When B₂BeSc (Cmcm) is calculated with r²SCAN, the theoretical density is 3.31 g/cm^3, the E_compound − E_competing phases is 39 meV per atom, the crystal binding energy relative to isolated atoms is 5.69 eV atom⁻¹ and the Fermi-level density of states is 0.19 per eV per atom.
We ran r²SCAN+rVV10 on In₂₂O₃₂SnZn (P4̄2m) and found that its theoretical density is 6.84 g/cm^3, its E_compound − E_competing phases is 114 meV per atom, its crystal binding energy relative to isolated atoms is 4.47 eV atom⁻¹ and its Fermi-level density of states is 0.12 per eV per atom.
When Br₂Ru (P3̄m1) is calculated with rev-vdW-DF2, the theoretical density is 6.32 g/cm^3 and the E_compound − E_competing phases is 184 meV per atom.
When ScTe (P-6m2) is calculated with r²SCAN+rVV10, the theoretical density is 5.66 g/cm^3, the E_compound − E_competing phases is 57 meV per atom, the crystal binding energy relative to isolated atoms is 4.66 eV atom⁻¹ and the Fermi-level density of states is 0.32 per eV per atom. When ScTe (hexagonal, P63/mmc) is measured, the density is 5.65 g/cm³ (298 K).
When CaMgMn2O4 (Pmmn) is calculated with r²SCAN, the theoretical density is 3.81 g/cm^3 and the crystal binding energy relative to isolated atoms is 5.11 eV atom⁻¹.
We ran r²SCAN+rVV10 on CaSn₄Te₅ (I4/m) and found that its theoretical density is 5.99 g/cm^3, its E_compound − E_competing phases is 19 meV per atom and its crystal binding energy relative to isolated atoms is 3.45 eV atom⁻¹.
When BC₂Li₃ (Cm) is calculated with vdW-DF-cx, the theoretical density is 1.60 g/cm^3, the E_compound − E_competing phases is 52 meV per atom and the Fermi-level density of states is 0.23 per eV per atom.
When AuHgIn (R3̄m) is calculated with r²SCAN, the theoretical density is 11.96 g/cm^3, the E_compound − E_competing phases is 35 meV per atom, the crystal binding energy relative to isolated atoms is 2.25 eV atom⁻¹ and the Fermi-level density of states is 0.38 per eV per atom.
We ran r²SCAN+rVV10 on AsKS₂ (C2/c) and found that its theoretical density is 2.69 g/cm^3, its E_compound − E_competing phases is 36 meV per atom and its crystal binding energy relative to isolated atoms is 3.28 eV atom⁻¹.
We ran r²SCAN on Al₃B (P3̄m1) and found that its theoretical density is 2.83 g/cm^3, its crystal binding energy relative to isolated atoms is 4.23 eV atom⁻¹ and its Fermi-level density of states is 0.268 per eV per atom.
When Ti2GeC MAX phase (P63/mmc) is calculated with r²SCAN, the theoretical density is 5.63 g/cm^3, the crystal binding energy relative to isolated atoms is 6.10 eV atom⁻¹ and the Fermi-level density of states is 0.392 per eV per atom. In experiments on it, the density is 5.64 g/cm³ (H-phase, hexagonal, X-ray).
We ran r²SCAN+rVV10 on F₆InTa (R3̄) and found that its theoretical density is 5.49 g/cm^3, its E_compound − E_competing phases is -58 meV per atom and its crystal binding energy relative to isolated atoms is 5.15 eV atom⁻¹.
We ran r²SCAN on Ga₃MoZn (R3̄m) and found that its theoretical density is 6.13 g/cm^3, its E_compound − E_competing phases is 225 meV per atom, its crystal binding energy relative to isolated atoms is 3.06 eV atom⁻¹ and its Fermi-level density of states is 0.68 per eV per atom.
We ran r²SCAN on B₂Ca₃O₆ (R3̄c) and found that its theoretical density is 3.12 g/cm^3, its E_compound − E_competing phases is -52 meV per atom and its crystal binding energy relative to isolated atoms is 6.39 eV atom⁻¹. Experimentally, it has a density of 3.1 g/cm³ (takedaite, measured specific gravity).
We ran vdW-DF3-opt2 on 2H-MoTe₂ (P6₃/mmc) and found that its theoretical density is 7.72 g/cm^3 and its E_compound − E_competing phases is -79 meV per atom. In the lab, it shows a density of 7.7 g/cm³ (hexagonal, 298 K).
When Au₂Li (R3̄m) is calculated with rev-vdW-DF2, the theoretical density is 13.68 g/cm^3, the E_compound − E_competing phases is 98 meV per atom and the Fermi-level density of states is 0.28 per eV per atom.